Computed values

crystal; space group; theory; result
Al1 I1 Mg1 Te2; P3m1, no. 156; r2SCAN+rVV10; energy of formation -0.83 eV/atom
Mg1 N4 V3; R-3m, no. 166; r²SCAN; computed band gap 0.00 eV
Li1 O4 Tc1; Fd-3m, no. 227; r2SCAN, of the electrons alone; "refractive index 1.695; birefringence 0.000"
Li2 P2 Th1; P-3m1, no. 164; r2SCAN+rVV10; energy of formation -1.21 eV/atom